DFT results

formula, symmetry, case, functional, remark, result
Fe3CoNi8, Cmmm, -, mBEEF, -, density of electronic states g(E) within roughly 0.4 eV on either side of the Fermi level 0.527 states/eV per atom; spin polarisation near the Fermi level -48.15 %; maximum local spin moment 3.103 μ_B
Nb3Mo2VC2N4, Cm, -, DFT (PBEsol), -, density of electronic states g(E) within roughly 0.4 eV on either side of the Fermi level 0.379 states/eV per atom
Cu2Sn3ZnO6, P4mm, -, r2SCAN+rVV10, -, density of electronic states g(E) within roughly 0.4 eV on either side of the Fermi level 0.233 states/eV per atom
VCrB4, Pmma, -, DFT (r2SCAN), -, density of electronic states g(E) within roughly 0.4 eV on either side of the Fermi level 0.357 states/eV per atom; spin polarisation near the Fermi level 18.09 %; Voigt–Reuss–Hill shear modulus 226.2 GPa; Young's modulus E in the Hill approximation 525.4 GPa; maximum local spin moment 2.100 μ_B; ν_H 0.161
MnFe5Al6, P4/mmm, -, LAK, "doubtful: the cells may be in different spin or electronic states, so their differences needn't come from the stated change", density of electronic states g(E) within roughly 0.4 eV on either side of the Fermi level 0.813 states/eV per atom; spin polarisation near the Fermi level -54.99 %
RbRaF6, P-3, -, HISS, "doubtful: the cells may differ in a second way, such as a distortion that only some of them made, so their differences needn't come from the stated change", density of electronic states g(E) within roughly 0.4 eV on either side of the Fermi level 0.526 states/eV per atom
Co5Pd2Ni5, C2/m, -3% biaxial strain in the (010) plane, SOGGA, -, density of electronic states g(E) within roughly 0.4 eV on either side of the Fermi level 1.179 states/eV per atom; spin polarisation near the Fermi level -66.47 %; maximum local spin moment 1.769 μ_B
MnFe14Si, Cmmm, +1.5% uniaxial strain along [100], DFT (r2SCAN), -, density of electronic states g(E) within roughly 0.4 eV on either side of the Fermi level 0.686 states/eV per atom; spin polarisation near the Fermi level -8.07 %; maximum local spin moment 2.558 μ_B
CeIr3, R-3m, +1.6% uniaxial strain along [11-20], DFT (r2SCAN), -, density of electronic states g(E) within roughly 0.4 eV on either side of the Fermi level 1.412 states/eV per atom; strain energy 2.069 meV per atom; uniaxial tensile stress (negative in compression) 2.401 GPa
ordered Hf0.25Zr0.75Si2, P-1, -, DFT (r2SCAN), -, density of electronic states g(E) within roughly 0.4 eV on either side of the Fermi level 0.252 states/eV per atom; relative energy vs. Cm ordering 0.125 meV per atom
SrRh6Sn3Bi, P-6m2, -, DFT (r2SCAN), -, density of electronic states g(E) within roughly 0.4 eV on either side of the Fermi level 0.451 states/eV per atom
AgFe2SbTe4, Ama2, -, DFT (PBEsol), not the ground state, density of electronic states g(E) within roughly 0.4 eV on either side of the Fermi level 0.950 states/eV per atom; spin polarisation near the Fermi level -48.60 %; maximum local spin moment 2.554 μ_B; relative energy vs. I-42m ordering -4.176 meV per atom